{"formula": "N1 Nb1 Si1 W1", "sg": "Pmm2, orthorhombic", "xc": "HSE06 hybrid DFT", "density of states within about 0.2 eV of the Fermi level [states/eV per atom]": 0.260, "mean Fermi velocity [10⁵ m/s]": 6.099}
{"formula": "Ru3 Zn1", "sg": "P-6m2, hexagonal", "xc": "DFT-LDA", "density of states within about 0.2 eV of the Fermi level [states/eV per atom]": 0.593, "mean Fermi velocity [10⁵ m/s]": 4.922}